crystal & symmetry & method & result \\
\hline
Zn$_2$Cd$_3$S$_3$Se$_2$ & R3m, No. 160 & MACE-MPA-0 (machine-learned potential) & V/N 25.2 Å^3/atom \\
BaCa$_3$CdTe$_5$ & Cm, No. 8 & PET-OMAD-S+D3(BJ) (machine-learned potential) & heat of formation -1.37 eV atom⁻¹ \\
Ga3AlPSb3 & Pmm2 & PET-OMAD-S (machine-learned potential) & heat of formation -0.17 eV atom⁻¹ \\
K$_4$PdPtS$_4$ & Cm, No. 8 & AM05 & calculated energy band gap 0.94 eV \\